HSE run on wurtzite AlN [P63mc], Bi on Al's site finished: d_min(Bi–N), q = +2 = 2.06 Å, bismuth displacement from the lattice site in the +2 charge state = 0.01 Å, d_min(Bi–N), q = +1 = 2.16 Å, bismuth displacement from the lattice site in the +1 charge state = 0.01 Å, d_min(Bi–N), q = 0 = 2.22 Å, bismuth displacement from the lattice site in the 0 charge state = 0.07 Å
HSE run on InAl7N8 [Cm], Bi on Al's site, an ordered alloy, on the 2a site with 4 N neighbours at a mean 1.91 Å finished: d_min(Bi–N), q = -1 = 2.26 Å, bismuth displacement from the lattice site in the -1 charge state = 0.15 Å
r²SCAN run on wurtzite GaN [P63mc], Bi on Ga's site finished: d_min(Bi–N), q = +2 = 2.10 Å, bismuth displacement from the lattice site in the +2 charge state = 0.02 Å, d_min(Bi–N), q = +1 = 2.18 Å, bismuth displacement from the lattice site in the +1 charge state = 0.02 Å, d_min(Bi–N), q = 0 = 2.24 Å, bismuth displacement from the lattice site in the 0 charge state = 0.06 Å